{"formula": "Cd4TeSeS2", "sg": "Cm", "xc": "MS2", "directionally averaged hole effective mass (harmonic mean) [m_e]": 0.302}
{"formula": "Tl3BiSbCl9", "sg": "P3m1", "xc": "RPBE", "directionally averaged hole effective mass (harmonic mean) [m_e]": 0.906}
{"formula": "CsKAgBiBr6", "sg": "F-43m", "case": "+2.25% biaxial strain in the (110) plane, other dimensions held", "xc": "PBEsol", "directionally averaged hole effective mass (harmonic mean) [m_e]": 0.364, "E(ε) − E(0) [meV atom⁻¹]": 5.689, "avg. in-plane stress (+ = tension) [GPa]": 1.144}
{"formula": "ScGa2AlO6", "sg": "R-3", "case": "R-3 order with 100% unlike pairs", "xc": "PBEsol", "remark": "doubtful", "directionally averaged hole effective mass (harmonic mean) [m_e]": 2.117}
{"formula": "BaSrHf2O6", "sg": "Fm-3m", "xc": "WC", "directionally averaged hole effective mass (harmonic mean) [m_e]": 1.192}
{"formula": "orthorhombic SiS2", "case": "-1.5% uniaxial strain along [010]", "xc": "PBE+D3", "directionally averaged hole effective mass (harmonic mean) [m_e]": 1.570, "E(ε) − E(0) [meV atom⁻¹]": 0.131, "uniaxial tensile stress (negative in compression) [GPa]": -0.105}
{"formula": "GeSiN2", "sg": "R3m", "xc": "rSCAN", "directionally averaged hole effective mass (harmonic mean) [m_e]": 0.927}
{"formula": "BaPbTiSnO6", "sg": "Ama2", "xc": "PBE", "remark": "doubtful", "directionally averaged hole effective mass (harmonic mean) [m_e]": 1.397}
{"formula": "NaCuO", "sg": "I4/mmm", "case": "+1% biaxial strain in the (001) plane", "xc": "PBEsol", "directionally averaged hole effective mass (harmonic mean) [m_e]": 3.545, "E(ε) − E(0) [meV atom⁻¹]": 0.975, "avg. in-plane stress (+ = tension) [GPa]": 1.187}
{"formula": "K2CuBiBr6", "sg": "Fm-3m", "case": "on the lattice of K2CuBiI6", "xc": "PBE", "directionally averaged hole effective mass (harmonic mean) [m_e]": 0.715}
{"formula": "In2GaAl3N6", "sg": "Cm", "case": "-2.4% biaxial strain in the (001) plane", "xc": "PBE+D4", "remark": "doubtful", "directionally averaged hole effective mass (harmonic mean) [m_e]": 1.066}
{"formula": "TaSbO5", "sg": "I4mm", "xc": "RPBE", "remark": "doubtful", "directionally averaged hole effective mass (harmonic mean) [m_e]": 1.484}